First-principles data

When C10H2CuF12O4 (space group P-1) (P = 2 GPa) is calculated with r2SCAN+D3(BJ)-ATM, the total magnetic moment per atom is 0.0 μB/atom. When Ti2Mn3Al (space group Cmmm) is calculated with r2SCAN (remark: doubtful), the total magnetic moment per atom is 0.9 μB/atom. When Mn4CuC2As (space group P-6m2) (at the lattice parameters of Mn4AuC2As) is calculated with HISS, the total magnetic moment per atom is 1.9 μB/atom. We ran optPBE-vdW on V3Mn2ReCo3Pt3 (space group P-1) ((100) plane strained biaxially by +1.5%) (remark: doubtful) and found that its total magnetic moment per atom is 0.3 μB/atom. When TaTiCo6 (space group Pmm2) ((001) plane strained biaxially by +2%) is calculated with PBEsol, the total magnetic moment per atom is 0.6 μB/atom. We ran TM on La3MnAlS7 (space group P6_3) (ferromagnetic) and found that its total magnetic moment per atom is 0.4 μB/atom. We ran MS0 on V2Pt3S4Se6 (space group P3m1) and found that its total magnetic moment per atom is 0.2 μB/atom. When NbFe2Pd8 (space group C2/m) is calculated with HSE06, the total magnetic moment per atom is 0.7 μB/atom.